Relaxed structures from a DFT study of Cu on Ga's site at the threading edge (a-type) dislocation in GaN (P63mc)

They can include metastable forms and reference structures, such as a clean host or a free molecule. Learned potentials proposed many of the starting structures, and made any amorphous part.

The defect in the dipole's cell (CuGa339N340, charge -2), relaxed in r2SCAN:
680
Lattice="27.1054 0 -0.0001 1.511 27.6512 -0.0001 0 0 10.3674" pbc="T T T"
Ga 19.519 1.545 0.002
Ga 16.189 1.607 0.002
Ga 22.856 1.595 0.003
Ga 26.244 1.75 0.005
Ga 12.821 1.768 0.003
Ga 2.554 1.936 0.006
Ga 9.428 1.948 0.004
Ga 5.995 2.124 0.002
Ga 17.881 4.288 0.001
Ga 21.16 4.275 0.001
Ga 24.462 4.349 0.001
Ga 14.593 4.384 -0.001
Ga 0.708 4.508 0
Ga 4.12 4.737 0.007
Ga 7.867 4.756 0.006
Ga 19.521 7.012 0
Ga 22.717 7.034 0
Ga 25.908 7.145 0.001
Ga 1.944 7.353 0.002
Ga 10.043 7.405 0.001
Ga 14.912 9.948 0
Ga 24.163 9.851 0.003
Ga 27.191 10.047 0.006
Ga 11.896 10.135 0.003
Ga 3.009 10.38 0.003
Ga 8.968 10.42 0.002
Ga 25.583 12.769 0.003
Ga 1.438 13.064 0.005
Ga 10.528 13.128 0.003
Ga 4.448 13.271 0.007
Ga 7.513 13.29 0.006
Ga 26.97 15.777 0.005
Ga 12.084 15.868 0.001
Ga 2.888 15.978 0.01
Ga 9.047 16.018 0.007
Ga 5.966 16.059 0.009
Ga 25.307 18.482 0.018
Ga 1.259 18.686 0.013
Ga 10.626 18.749 0.005
Ga 4.372 18.798 0.012
Ga 7.505 18.818 0.009
Ga 18.881 21.083 0.004
Ga 26.485 21.332 0.008
Ga 12.341 21.448 -0.001
Ga 2.653 21.491 0.01
Ga 9.118 21.544 0.005
Ga 5.892 21.56 0.008
Ga 21.021 23.687 0.003
Ga 17.537 23.876 0.011
Ga 24.531 23.896 0.01
Ga 14.149 24.072 -0.001
Ga 27.944 24.098 0.009
Ga 4.197 24.245 0.007
Ga 10.81 24.228 0.002
Ga 7.507 24.287 0.005
Ga 19.344 26.481 0.001
Ga 22.713 26.483 0.003
Ga 15.944 26.655 0.004
Ga 26.134 26.656 0.008
Ga 2.441 26.842 0.007
Ga 12.556 26.838 0.003
Ga 5.835 26.996 0.005
Ga 9.177 26.994 0.003
N 19.599 18.057 1.807
N 17.974 9.809 1.943
N 21.076 9.771 1.943
N 24.171 9.85 1.946
N 14.904 9.952 1.947
N 11.876 10.146 1.948
N 27.21 10.051 1.948
N 3.034 10.378 1.932
N 8.941 10.421 1.931
N 5.987 10.653 1.909
N 19.522 12.547 1.924
N 22.576 12.566 1.93
N 16.499 12.7 1.932
N 25.581 12.772 1.94
N 13.506 12.916 1.943
N 1.434 13.07 1.944
N 10.53 13.137 1.942
N 4.436 13.296 1.938
N 7.524 13.317 1.937
N 21.041 15.257 1.898
N 18.042 15.419 1.906
N 24.016 15.473 1.922
N 15.079 15.686 1.932
N 26.969 15.789 1.945
N 12.084 15.882 1.942
N 2.883 15.994 1.948
N 9.055 16.033 1.946
N 5.967 16.071 1.948
N 22.445 18.114 1.857
N 16.693 18.444 1.916
N 13.682 18.623 1.938
N 10.619 18.759 1.948
N 23.29 21.127 1.924
N 18.613 21.188 1.868
N 15.488 21.304 1.934
N 26.544 21.339 1.95
N 12.307 21.452 1.949
N 19.521 1.528 1.967
N 16.191 1.588 1.968
N 22.856 1.571 1.969
N 26.25 1.725 1.97
N 12.813 1.753 1.968
N 2.561 1.914 1.972
N 9.419 1.932 1.972
N 5.994 2.094 1.979
N 17.881 4.276 1.963
N 21.164 4.26 1.963
N 24.471 4.332 1.965
N 14.585 4.372 1.965
N 0.73 4.494 1.969
N 11.24 4.54 1.968
N 4.168 4.711 1.978
N 7.817 4.732 1.978
N 19.523 7.004 1.955
N 22.732 7.025 1.956
N 16.321 7.071 1.956
N 25.955 7.139 1.959
N 13.119 7.213 1.959
N 2.092 7.36 1.958
N 9.891 7.416 1.958
N 5.21 7.8 1.959
N 6.779 7.811 1.959
N 25.338 18.503 1.951
N 1.275 18.699 1.952
N 4.379 18.804 1.954
N 7.507 18.823 1.953
N 2.675 21.488 1.959
N 9.109 21.542 1.956
N 5.898 21.556 1.959
N 21.03 23.637 1.984
N 17.492 23.9 1.968
N 24.554 23.876 1.974
N 14.124 24.069 1.959
N 27.963 24.082 1.968
N 4.203 24.229 1.967
N 10.802 24.218 1.962
N 7.507 24.275 1.965
N 19.348 26.461 1.972
N 22.714 26.455 1.974
N 15.93 26.647 1.967
N 26.141 26.63 1.971
N 2.447 26.818 1.969
N 12.547 26.822 1.966
N 5.833 26.974 1.972
N 9.177 26.975 1.97
Ga 21.007 17.074 2.54
Ga 17.85 0.662 2.594
Ga 21.19 0.657 2.595
Ga 14.469 0.826 2.596
Ga 24.581 0.814 2.598
Ga 0.887 1.001 2.599
Ga 11.084 1.006 2.597
Ga 4.308 1.175 2.596
Ga 7.68 1.177 2.595
Ga 16.217 3.433 2.595
Ga 19.519 3.372 2.595
Ga 22.828 3.415 2.596
Ga 12.88 3.59 2.596
Ga 26.182 3.561 2.598
Ga 2.482 3.753 2.602
Ga 9.498 3.773 2.601
Ga 5.995 3.971 2.602
Ga 17.908 6.119 2.594
Ga 21.133 6.103 2.594
Ga 14.686 6.216 2.594
Ga 24.371 6.173 2.596
Ga 0.527 6.331 2.596
Ga 11.449 6.38 2.595
Ga 3.817 6.534 2.598
Ga 8.175 6.557 2.599
Ga 19.518 8.847 2.593
Ga 16.401 8.916 2.594
Ga 22.648 8.866 2.595
Ga 25.756 8.978 2.6
Ga 13.324 9.059 2.597
Ga 1.698 9.188 2.603
Ga 10.291 9.25 2.601
Ga 4.609 9.558 2.598
Ga 7.377 9.574 2.597
Ga 17.977 11.649 2.586
Ga 21.055 11.608 2.586
Ga 24.131 11.687 2.594
Ga 14.946 11.802 2.59
Ga 27.148 11.899 2.597
Ga 11.947 12.002 2.594
Ga 3.002 12.203 2.6
Ga 8.973 12.245 2.598
Ga 5.985 12.411 2.6
Ga 19.507 14.377 2.569
Ga 22.575 14.393 2.582
Ga 16.502 14.546 2.578
Ga 25.571 14.615 2.592
Ga 13.529 14.772 2.588
Ga 1.427 14.908 2.6
Ga 10.531 14.973 2.595
Ga 4.441 15.104 2.602
Ga 7.505 15.124 2.601
Ga 18.088 17.267 2.55
Ga 23.973 17.301 2.602
Ga 15.147 17.542 2.581
Ga 26.912 17.632 2.605
Ga 12.121 17.723 2.591
Ga 2.849 17.82 2.603
Ga 5.948 17.894 2.601
Ga 9.052 17.859 2.598
Ga 17.032 20.28 2.558
Ga 25.009 20.315 2.621
Ga 13.866 20.457 2.579
Ga 28.201 20.525 2.594
Ga 4.304 20.632 2.596
Ga 10.692 20.591 2.589
Ga 7.503 20.653 2.595
Ga 19.153 22.86 2.597
Ga 22.876 22.899 2.605
Ga 15.763 23.116 2.579
Ga 26.316 23.148 2.598
Ga 2.564 23.314 2.597
Ga 12.432 23.28 2.587
Ga 5.866 23.388 2.596
Ga 9.144 23.375 2.593
Ga 21.025 25.52 2.595
Ga 17.593 25.712 2.593
Ga 24.465 25.707 2.594
Ga 14.204 25.896 2.591
Ga 27.885 25.909 2.597
Ga 4.169 26.066 2.596
Ga 7.506 26.116 2.595
Ga 10.836 26.055 2.593
Cu 19.752 19.803 2.729
Ga 22.088 19.811 2.717
N 22.656 19.71 4.424
N 17.911 6.123 4.548
N 21.126 6.108 4.548
N 14.708 6.215 4.547
N 24.348 6.176 4.548
N 0.448 6.322 4.546
N 11.532 6.367 4.546
N 3.563 6.492 4.528
N 8.436 6.515 4.528
N 19.514 8.836 4.537
N 16.401 8.902 4.538
N 22.642 8.855 4.539
N 13.339 9.04 4.539
N 25.742 8.962 4.54
N 1.666 9.162 4.538
N 10.331 9.225 4.538
N 4.539 9.54 4.51
N 7.452 9.558 4.51
N 17.966 11.626 4.526
N 21.054 11.585 4.525
N 24.142 11.662 4.532
N 14.934 11.777 4.532
N 27.168 11.865 4.537
N 11.94 11.977 4.538
N 3.005 12.192 4.531
N 8.977 12.235 4.53
N 5.989 12.372 4.52
N 19.498 14.344 4.501
N 22.591 14.355 4.513
N 16.483 14.514 4.516
N 25.62 14.557 4.528
N 13.511 14.743 4.532
N 1.45 14.887 4.538
N 10.519 14.956 4.536
N 4.455 15.082 4.536
N 7.499 15.103 4.535
N 21.044 17.027 4.46
N 18.061 17.223 4.479
N 24.069 17.195 4.517
N 15.127 17.513 4.523
N 26.948 17.61 4.542
N 12.106 17.705 4.537
N 2.871 17.805 4.545
N 9.045 17.846 4.542
N 5.954 17.884 4.544
N 16.941 20.277 4.512
N 1.18 20.531 4.547
N 13.829 20.455 4.537
N 10.677 20.591 4.545
N 7.506 20.655 4.549
N 17.846 0.693 4.562
N 21.194 0.691 4.563
N 14.465 0.86 4.559
N 24.586 0.856 4.561
N 0.891 1.04 4.563
N 11.08 1.038 4.561
N 4.315 1.213 4.567
N 7.674 1.212 4.566
N 19.518 3.391 4.556
N 22.827 3.438 4.557
N 16.217 3.452 4.556
N 12.886 3.608 4.557
N 26.177 3.585 4.558
N 2.471 3.771 4.566
N 9.51 3.786 4.566
N 5.996 4.033 4.579
N 19.919 19.908 4.589
N 25.223 20.362 4.551
N 4.331 20.636 4.55
N 19.159 22.97 4.562
N 22.906 22.956 4.573
N 15.748 23.153 4.551
N 26.345 23.209 4.566
N 2.579 23.346 4.561
N 12.422 23.303 4.553
N 5.87 23.408 4.557
N 9.14 23.392 4.555
N 21.032 25.561 4.571
N 17.589 25.761 4.56
N 24.477 25.764 4.561
N 14.195 25.935 4.557
N 27.898 25.963 4.56
N 4.178 26.104 4.562
N 7.506 26.142 4.56
N 10.827 26.087 4.559
Ga 4.884 7.718 5.093
Ga 7.11 7.734 5.094
Ga 19.641 18.164 5.112
Ga 16.735 18.436 5.141
Ga 18.683 21.111 5.144
Ga 19.519 1.543 5.185
Ga 16.19 1.606 5.185
Ga 22.855 1.594 5.187
Ga 12.819 1.772 5.187
Ga 26.245 1.753 5.188
Ga 2.556 1.94 5.189
Ga 9.426 1.951 5.187
Ga 5.996 2.126 5.186
Ga 17.882 4.288 5.184
Ga 21.16 4.275 5.185
Ga 24.461 4.349 5.185
Ga 14.593 4.383 5.183
Ga 0.708 4.508 5.184
Ga 11.263 4.548 5.182
Ga 4.122 4.738 5.19
Ga 7.867 4.757 5.19
Ga 19.521 7.011 5.183
Ga 22.717 7.032 5.184
Ga 16.334 7.075 5.183
Ga 25.908 7.142 5.184
Ga 13.168 7.211 5.182
Ga 1.945 7.351 5.186
Ga 10.043 7.405 5.185
Ga 17.974 9.809 5.181
Ga 21.071 9.773 5.182
Ga 24.163 9.847 5.187
Ga 14.911 9.946 5.183
Ga 27.195 10.039 5.19
Ga 11.897 10.135 5.186
Ga 3.01 10.378 5.186
Ga 8.969 10.42 5.185
Ga 5.989 10.579 5.175
Ga 19.519 12.552 5.173
Ga 22.575 12.564 5.18
Ga 16.497 12.697 5.175
Ga 25.595 12.748 5.186
Ga 13.504 12.902 5.18
Ga 1.44 13.061 5.187
Ga 10.528 13.128 5.187
Ga 4.449 13.269 5.19
Ga 7.514 13.29 5.19
Ga 21.037 15.279 5.151
Ga 18.051 15.434 5.153
Ga 24.042 15.426 5.183
Ga 15.084 15.672 5.17
Ga 26.974 15.775 5.183
Ga 12.083 15.867 5.184
Ga 2.893 15.978 5.192
Ga 9.048 16.017 5.19
Ga 5.968 16.058 5.192
Ga 22.473 18.07 5.173
Ga 25.325 18.505 5.159
Ga 13.696 18.611 5.177
Ga 1.281 18.692 5.192
Ga 10.622 18.75 5.188
Ga 4.383 18.799 5.194
Ga 7.508 18.818 5.192
Ga 23.458 21.133 5.179
Ga 15.487 21.303 5.172
Ga 26.65 21.376 5.206
Ga 2.709 21.501 5.193
Ga 9.112 21.546 5.188
Ga 12.307 21.454 5.183
Ga 5.908 21.564 5.191
Ga 21.021 23.646 5.188
Ga 17.512 23.904 5.18
Ga 24.56 23.918 5.191
Ga 14.133 24.088 5.182
Ga 27.97 24.125 5.192
Ga 10.805 24.234 5.185
Ga 4.208 24.254 5.19
Ga 7.509 24.292 5.189
Ga 19.345 26.475 5.183
Ga 22.714 26.475 5.184
Ga 15.936 26.665 5.187
Ga 26.14 26.665 5.189
Ga 12.551 26.845 5.187
Ga 2.448 26.853 5.19
Ga 5.838 27.001 5.188
Ga 9.176 26.998 5.187
N 17.881 4.276 7.146
N 21.163 4.261 7.147
N 24.471 4.332 7.149
N 14.585 4.372 7.148
N 19.523 7.005 7.139
N 22.732 7.026 7.14
N 16.322 7.072 7.14
N 25.954 7.14 7.143
N 13.119 7.213 7.143
N 2.093 7.359 7.143
N 9.891 7.416 7.142
N 5.211 7.799 7.143
N 6.78 7.81 7.143
N 17.975 9.811 7.127
N 21.076 9.773 7.127
N 24.17 9.851 7.13
N 14.904 9.952 7.131
N 27.212 10.048 7.133
N 11.876 10.146 7.132
N 3.034 10.377 7.115
N 8.941 10.421 7.115
N 5.987 10.653 7.093
N 19.524 12.553 7.108
N 22.574 12.572 7.114
N 16.5 12.7 7.117
N 25.585 12.765 7.126
N 13.506 12.915 7.126
N 1.435 13.067 7.127
N 10.53 13.137 7.126
N 4.437 13.295 7.122
N 7.525 13.316 7.121
N 21.037 15.28 7.073
N 18.042 15.421 7.088
N 24.028 15.456 7.116
N 15.078 15.684 7.115
N 26.974 15.784 7.127
N 12.083 15.881 7.126
N 2.887 15.992 7.131
N 9.055 16.033 7.13
N 5.969 16.07 7.132
N 19.57 18.098 7.053
N 22.49 18.105 7.085
N 16.681 18.445 7.088
N 25.368 18.503 7.114
N 13.674 18.625 7.121
N 1.292 18.702 7.136
N 4.386 18.805 7.138
N 7.509 18.824 7.137
N 10.617 18.76 7.132
N 18.538 21.171 7.108
N 23.517 21.184 7.123
N 15.458 21.31 7.129
N 2.702 21.493 7.148
N 9.109 21.544 7.142
N 12.297 21.455 7.137
N 5.906 21.558 7.145
N 17.492 23.895 7.147
N 14.121 24.073 7.144
N 10.801 24.22 7.147
N 7.508 24.277 7.15
N 19.52 1.528 7.151
N 16.191 1.587 7.152
N 22.857 1.572 7.153
N 26.252 1.728 7.153
N 12.814 1.752 7.152
N 2.562 1.916 7.157
N 9.419 1.932 7.155
N 5.995 2.095 7.163
N 0.73 4.495 7.153
N 11.24 4.539 7.152
N 4.168 4.711 7.162
N 7.817 4.732 7.162
N 26.624 21.358 7.161
N 21.034 23.63 7.161
N 24.576 23.905 7.156
N 27.974 24.094 7.153
N 4.208 24.234 7.151
N 19.348 26.457 7.155
N 22.716 26.456 7.156
N 15.931 26.644 7.152
N 26.147 26.64 7.155
N 2.45 26.823 7.154
N 12.547 26.823 7.151
N 5.834 26.977 7.156
N 9.178 26.977 7.155
Ga 19.913 19.946 7.558
Ga 22.147 19.955 7.59
Ga 21.025 17.091 7.718
Ga 18.058 17.258 7.726
Ga 17.85 0.661 7.777
Ga 21.19 0.659 7.778
Ga 14.47 0.825 7.78
Ga 24.584 0.82 7.782
Ga 0.889 1.004 7.784
Ga 11.084 1.007 7.781
Ga 4.309 1.176 7.781
Ga 7.68 1.177 7.78
Ga 16.217 3.433 7.778
Ga 19.519 3.373 7.779
Ga 22.828 3.416 7.779
Ga 12.881 3.589 7.78
Ga 26.183 3.563 7.782
Ga 2.482 3.754 7.786
Ga 9.499 3.773 7.785
Ga 5.995 3.971 7.787
Ga 17.908 6.119 7.778
Ga 21.133 6.103 7.778
Ga 14.686 6.216 7.778
Ga 24.371 6.173 7.779
Ga 0.527 6.332 7.78
Ga 11.449 6.38 7.779
Ga 3.817 6.534 7.782
Ga 8.175 6.557 7.783
Ga 19.518 8.847 7.776
Ga 16.402 8.917 7.778
Ga 22.647 8.867 7.779
Ga 25.755 8.979 7.784
Ga 13.324 9.059 7.781
Ga 1.699 9.187 7.787
Ga 10.292 9.25 7.785
Ga 4.609 9.557 7.781
Ga 7.377 9.574 7.781
Ga 21.055 11.61 7.77
Ga 17.979 11.651 7.769
Ga 24.128 11.69 7.778
Ga 14.946 11.802 7.774
Ga 27.151 11.895 7.782
Ga 11.948 12.001 7.778
Ga 3.004 12.202 7.783
Ga 8.973 12.244 7.782
Ga 5.986 12.41 7.783
Ga 19.511 14.384 7.751
Ga 22.568 14.401 7.763
Ga 16.502 14.545 7.76
Ga 25.582 14.605 7.779
Ga 13.528 14.771 7.771
Ga 1.432 14.905 7.781
Ga 10.531 14.972 7.779
Ga 4.443 15.102 7.786
Ga 7.506 15.123 7.784
Ga 24.014 17.289 7.761
Ga 15.137 17.54 7.757
Ga 26.928 17.628 7.774
Ga 12.117 17.722 7.774
Ga 2.859 17.817 7.785
Ga 5.952 17.893 7.784
Ga 9.052 17.858 7.781
Ga 16.965 20.263 7.76
Ga 25.107 20.315 7.782
Ga 1.138 20.523 7.792
Ga 13.847 20.457 7.77
Ga 4.317 20.632 7.785
Ga 10.687 20.591 7.777
Ga 7.506 20.653 7.781
Ga 19.142 22.894 7.77
Ga 22.912 22.914 7.77
Ga 15.756 23.118 7.765
Ga 26.327 23.162 7.781
Ga 2.569 23.318 7.781
Ga 12.43 23.282 7.772
Ga 5.868 23.389 7.78
Ga 9.144 23.376 7.777
Ga 21.029 25.521 7.77
Ga 17.594 25.711 7.779
Ga 24.473 25.723 7.782
Ga 14.203 25.897 7.777
Ga 27.889 25.917 7.784
Ga 4.171 26.069 7.782
Ga 7.507 26.117 7.779
Ga 10.836 26.056 7.778
N 21.037 16.997 9.627
N 20.237 19.855 9.638
N 17.844 0.696 9.745
N 21.195 0.695 9.746
N 24.584 0.85 9.746
N 14.468 0.853 9.743
N 0.888 1.033 9.748
N 11.082 1.032 9.745
N 19.518 3.392 9.74
N 22.828 3.438 9.741
N 16.216 3.453 9.74
N 12.887 3.605 9.741
N 26.177 3.583 9.742
N 9.511 3.784 9.75
N 17.911 6.123 9.731
N 21.127 6.109 9.732
N 14.708 6.215 9.731
N 24.348 6.178 9.732
N 0.448 6.322 9.73
N 11.532 6.367 9.73
N 3.561 6.492 9.712
N 8.436 6.514 9.712
N 19.514 8.837 9.721
N 16.401 8.902 9.721
N 22.643 8.857 9.722
N 13.339 9.041 9.723
N 25.742 8.965 9.724
N 1.662 9.166 9.723
N 10.331 9.225 9.722
N 4.537 9.541 9.694
N 7.452 9.558 9.694
N 17.965 11.626 9.708
N 21.055 11.588 9.709
N 24.141 11.667 9.715
N 14.935 11.78 9.716
N 27.158 11.878 9.723
N 11.94 11.978 9.722
N 3.002 12.194 9.715
N 8.977 12.236 9.714
N 5.987 12.373 9.704
N 19.496 14.341 9.683
N 22.587 14.362 9.693
N 16.489 14.522 9.699
N 25.591 14.593 9.717
N 13.513 14.744 9.715
N 1.441 14.891 9.721
N 10.52 14.958 9.72
N 4.451 15.084 9.72
N 7.498 15.105 9.72
N 18.068 17.236 9.652
N 23.991 17.286 9.691
N 15.138 17.514 9.704
N 26.915 17.615 9.722
N 12.114 17.708 9.721
N 2.854 17.808 9.729
N 9.045 17.848 9.726
N 5.947 17.886 9.729
N 21.802 19.865 9.661
N 17.114 20.24 9.709
N 24.932 20.308 9.741
N 13.892 20.452 9.728
N 28.185 20.524 9.747
N 4.298 20.636 9.739
N 10.696 20.591 9.733
N 7.501 20.656 9.736
N 19.214 22.947 9.732
N 22.855 22.958 9.741
N 15.777 23.133 9.733
N 26.302 23.177 9.747
N 2.56 23.335 9.744
N 12.433 23.297 9.736
N 5.864 23.404 9.741
N 9.142 23.39 9.739
N 21.031 25.581 9.749
N 17.6 25.739 9.745
N 14.203 25.923 9.742
N 27.886 25.943 9.748
N 4.173 26.096 9.747
N 7.505 26.139 9.744
N 10.83 26.082 9.744
N 4.313 1.21 9.752
N 7.674 1.209 9.751
N 2.47 3.768 9.75
N 5.995 4.031 9.763
N 24.467 25.751 9.75
Ga 4.883 7.718 10.277
Ga 7.109 7.733 10.277
Ga 21.033 15.264 10.348
Ga 18.056 15.435 10.344
Ga 19.647 18.1 10.307
Ga 22.391 18.118 10.323
Ga 11.264 4.547 10.366
Ga 16.334 7.075 10.366
Ga 13.168 7.212 10.366
Ga 17.973 9.809 10.365
Ga 21.072 9.774 10.366
Ga 5.988 10.579 10.359
Ga 19.517 12.549 10.357
Ga 22.576 12.568 10.364
Ga 16.498 12.7 10.359
Ga 13.504 12.902 10.365
Ga 24.008 15.473 10.361
Ga 15.084 15.671 10.356
Ga 16.742 18.416 10.352
Ga 13.707 18.608 10.365
Ga 23.154 21.109 10.365
Ga 15.587 21.281 10.359
